| compound | system | method | remark | result |
|---|---|---|---|---|
| m-HfO2 (011) slab in vacuum (P21/c, 8 cation layers) | with 3 × (O added as a peroxide) on each face per 37 Å² cell | r²SCAN+rVV10 | not checked against measurements | effective coordination number in cation layer 7 (counted from the face with the higher vacuum level) 7.1; effective coordination number in cation layer 8 (counted from the face with the higher vacuum level) 7.4 |
| substrate-free Hf0.5Zr0.5O2 film with a thickness of 8 cation layers, cut parallel to the (101) plane of the polar Pca21 crystal | polar axis c, Hf and Zr in alternate planes, with 1 H2O taken up on each face per 37 Å² cell | r²SCAN+rVV10 | not checked against measurements; it may have no barrier to the lower form; only metastable | effective coordination number in cation layer 7 (counted from the polarization's positive face) 6.1; effective coordination number in cation layer 8 (counted from the polarization's positive face) 5.6 |
| a free-standing (011) film of 10 cation layers cut from polar orthorhombic (Pca21) ZrO2 | polar axis c, bare, faces named by its polarization as cut | r²SCAN+rVV10 | not checked against measurements; the film left that phase as it relaxed, and what it became depends on the search | effective coordination number in cation layer 7 (counted from the polarization's positive face) 6.4; effective coordination number in cation layer 8 (counted from the polarization's positive face) 6.3; effective coordination number in cation layer 9 (counted from the polarization's positive face) 6.5; effective coordination number in cation layer 10 (counted from the polarization's positive face) 5.6 |
| a free-standing (110) film of 16 cation layers cut from zinc blende (F-43m) AlN | indexed on a 4.4 × 4.4 × 4.4 Å cell, bare | r²SCAN+rVV10 | not checked against measurements | effective coordination number in cation layer 7 (counted from the surface, mean of both faces) 4.0; effective coordination number in cation layer 8 (counted from the surface, mean of both faces) 4.0 |
| free-standing (110) film of 16 cation layers cut from zinc blende (F-43m) GaN | indexed on a 4.5 × 4.5 × 4.5 Å cell, bare | r²SCAN+rVV10 | not checked against measurements | effective coordination number in cation layer 7 (counted from the surface, mean of both faces) 4.0; effective coordination number in cation layer 8 (counted from the surface, mean of both faces) 4.0 |
| freestanding Al2O3 thin film with (010) surfaces and 12 cation layers derived from the bulk θ structure (C2/m) | indexed on a 11.8 × 2.9 × 5.6 Å cell, bare | r²SCAN+rVV10 | not checked against measurements | effective coordination number in cation layer 7 (counted from the face with the higher vacuum level) 4.9; effective coordination number in cation layer 8 (counted from the face with the higher vacuum level) 4.9; effective coordination number in cation layer 9 (counted from the face with the higher vacuum level) 4.9; effective coordination number in cation layer 10 (counted from the face with the higher vacuum level) 4.8; effective coordination number in cation layer 11 (counted from the face with the higher vacuum level) 4.4; effective coordination number in cation layer 12 (counted from the face with the higher vacuum level) 3.7 |
| a free-standing (210) film of 19 cation layers cut from rock salt (Fm-3m) MgO | bare | r²SCAN+rVV10 | not checked against measurements | effective coordination number in cation layer 7 (counted from the surface, mean of both faces) 6.0; effective coordination number in cation layer 8 (counted from the surface, mean of both faces) 6.0; effective coordination number in cation layer 9 (counted from the surface, mean of both faces) 6.0; effective coordination number in cation layer 10 (counted from the surface, mean of both faces) 6.0 |